First-principles data

Crystal; Case; Theory; Remark; Result
hydroxylated monoclinic ZrO2(-111), with 4.5 bridging OH per nm², carrying the product of O-H* + RuCpEt(CO)2 → O-RuEt(CO)2* + CpH; reaction RuEt(CO)2* + H2 → RuH(CO)2* + C2H6, 1.33 nm² surface unit cell, gas-phase pressure of 10 Pa; transition-state theory on HSE06-D3(BJ)//r2SCAN+rVV10; "not checked against measurements; a higher saddle may lie on the way; the reference surface relaxed to a lower form"; "log10 of the net rate per site in s⁻¹, ignoring competing reactions (150 °C) -3.9; log10 of the net rate per site in s⁻¹, ignoring competing reactions (250 °C) -2.7; log10 of the net rate per site in s⁻¹, ignoring competing reactions (350 °C) -2.0; log10 of the net rate per site in s⁻¹, ignoring competing reactions (450 °C) -1.4"
bare Ru(0001); "reaction HfCl4 → HfCl3* + Cl* at a full inhibitor layer of acetone (bound by acetone → C3H5O* + ½ H2; 4.4 per nm²), 1.57 nm² cell, gas at 10 Pa"; transition-state theory on optB88-vdW//r2SCAN+rVV10; "not checked against measurements; from a constrained structure, not a true saddle; the inhibitors move aside, over an unknown barrier; the product can fall back, so it assumes a further step that takes 1 s; the top may be a constrained point on the way into the layer; with estimated vibrations"; "log10 of the net rate per site in s⁻¹, ignoring competing reactions (150 °C) 0.8; log10 of the net rate per site in s⁻¹, ignoring competing reactions (250 °C) -1.9; log10 of the net rate per site in s⁻¹, ignoring competing reactions (350 °C) -3.7"
adsorbate-free amorphous HfO₂; reaction Ru(EtCp)2 → Ru(EtCp)* + EtCp* (Ru(EtCp)2 = bis(ethylcyclopentadienyl)ruthenium), 1.19 nm² surface unit cell, gas-phase pressure of 10 Pa; transition-state theory on optB88-vdW//r2SCAN+rVV10; "r2SCAN+rVV10 missed its lab check on sticking probabilities; a lower path may exist; one patch of a glass that a learned potential made"; log10 of the reverse rate constant in s⁻¹ (250 °C) -2.6
amorphous WO3 with 4.1 OH per nm² (a model of tungsten's native oxide), carrying the product of Mo(C6H6)2 → Mo(C6H6)* + C6H6; reaction Mo(C6H6)* + H2 → MoH(C6H6·H)*, 1.46 nm² cell; rev-vdW-DF2//r2SCAN+rVV10; "not checked against measurements; a higher saddle may lie on the way; a lower path may exist; one patch of a glass that a learned potential made; the precursor's own reaction is doubtful; the reference surface relaxed to a lower form; the saddle may be that of another motion; the surface rearranged as it relaxed"; transition-state energy (relative to the separated reactants) 0.96 eV
clean (100)-oriented TiN surface; "reaction [C8H17S]* + Mo(CO)6 → [C8H17S]Mo(CO)5* + CO at a full inhibitor layer of 1-octanethiol (bound by OctSH → C8H17S* + ½ H2; 5.6 per nm²), less one molecule per cell,, slab cell with a surface area of 1.78 nm²"; r2SCAN+rVV10; "not checked against measurements; from a constrained structure, not a true saddle; the reference layer relaxed to a lower form"; transition-state energy (relative to the separated reactants) 2.67 eV
β-Si3N4(0001) with 6.0 Si-H and 6.0 NH per nm²; reaction Si-H* + HfCp(NMe2)3 → Si-Hf(C5H5)(NMe2)2* + HNMe2 (HfCp(NMe2)3 = (cyclopentadienyl)tris(dimethylamido)hafnium), 1.50 nm² cell; HSE06-D3(BJ)//r2SCAN+rVV10; "not checked against measurements; the gaseous product is hardly bound there"; reaction energy (from the separated reactants to the adsorbed products) 0.61 eV
OH-terminated amorphous Al₂O₃ (7.2 OH nm⁻²); "reaction O-H* + MoO2(acac)2 → O-MoO2(acac)* + Hacac (MoO2(acac)2 = bis(acetylacetonato)dioxomolybdenum) at a full inhibitor layer of acetic acid (bound by AcOH + OH* → C2H3O2* + H2O; 5.4 per nm²), less one molecule per cell,, 1.11 nm² surface unit cell, gas-phase pressure of 10 Pa"; transition-state theory on ωB97M-V//r2SCAN+rVV10; "not checked against measurements; one patch of a glass that a learned potential made; the inhibitors move aside, over an unknown barrier; the reference layer relaxed to a lower form; the slab has a lower form; with estimated vibrations"; "Arrhenius activation energy of the reaction from the adsorbed state (250 °C) 2.44 eV; log10 of the rate constant of the reaction from the adsorbed state in s⁻¹ (250 °C) -13.4; log10 of the reverse rate constant in s⁻¹ (250 °C) 7.7; log10 of the reaction probability per collision (250 °C) -19.9"
H-passivated Ge(100)-2×1 with each dimer atom bonded to one H; reaction Ge-H* + Ru(tmm)(CO)3 → Ge-Ru(CO)3(tmm·H)* (Ru(tmm)(CO)3 = tricarbonyl(trimethylenemethane)ruthenium), 1.28 nm² surface unit cell, gas-phase pressure of 10 Pa; transition-state theory on optB88-vdW//r2SCAN+rVV10; r2SCAN+rVV10 missed its lab check on sticking probabilities; "log10 of the net rate per site in s⁻¹, ignoring competing reactions (150 °C) -8.9; log10 of the net rate per site in s⁻¹, ignoring competing reactions (250 °C) -7.1; log10 of the net rate per site in s⁻¹, ignoring competing reactions (350 °C) -5.8; log10 of the net rate per site in s⁻¹, ignoring competing reactions (450 °C) -6.2"
amorphous MoO3 with 4.1 OH per nm² (a model of molybdenum's native oxide), carrying the product of Ru(PhEt)(Et-chd) → Ru(PhEt)* + Et-chd; H2 adsorbed, 1.46 nm² surface unit cell, gas-phase pressure of 10 Pa; transition-state theory on r2SCAN+rVV10; "not checked against measurements; a structure isn't fully relaxed; includes a rearrangement of the surface; its electronic state is in doubt; one patch of a glass that a learned potential made; the precursor's own reaction is doubtful"; log10 of the equilibrium fractional coverage by the intact molecule, ignoring reactions (250 °C) -9.4
bare (110) face of copper; "reaction Ru(tmm)(CO)3 → Ru(CO)3* + tmm* (Ru(tmm)(CO)3 = tricarbonyl(trimethylenemethane)ruthenium) at a full inhibitor layer of aniline (bound by aniline → C6H6N* + ½ H2; 3.7 per nm²), slab cell with a surface area of 1.08 nm²"; rev-vdW-DF2//r2SCAN+rVV10; "not checked against measurements; a surface atom is drawn up, over an unknown barrier; from a constrained structure, not a true saddle"; "transition-state energy (relative to the separated reactants) 3.91 eV; activation barrier (from the adsorbed state) 4.43 eV; shift of the transition-state energy by the inhibitor (inhibited less uninhibited surface, each at its best site) 5.66 eV"
bare W(110); "reaction C8H20NSi* + H2O → SiMe2(nBu)(NMe2) + OH* at a full inhibitor layer of butyl(dimethylamino)dimethylsilane (bound by SiMe2(nBu)(NMe2) → SiC8H20N* + ½ H2; 2.0 per nm²), 1.48 nm² cell"; r2SCAN+rVV10; this method missed its lab check on layers' densities and losses; "reaction energy (from the separated reactants to the adsorbed products) -0.93 eV; reaction energy (from the separated reactants to the separated products) 0.21 eV; desorption energy of the gaseous product 1.14 eV"
α-cristobalite SiO2(101) with 4.9 single silanols per nm²; "tricarbonyl(trimethylenemethane)ruthenium adsorbed on a full inhibitor layer of (dimethylamino)trimethylsilane (bound by SiMe3(NMe2) + H* → SiC3H9* + C2H7N; 2.5 per nm²), less one molecule per cell,, 1.63 nm² cell"; transition-state theory on HSE06-D3(BJ)//r2SCAN+rVV10; "not checked against measurements; with estimated vibrations"; "Arrhenius activation energy of molecular desorption (250 °C) 0.66 eV; log10 of the rate constant of molecular desorption in s⁻¹ (150 °C) 9.7; log10 of the rate constant of molecular desorption in s⁻¹ (250 °C) 11.2; log10 of the rate constant of molecular desorption in s⁻¹ (350 °C) 12.2"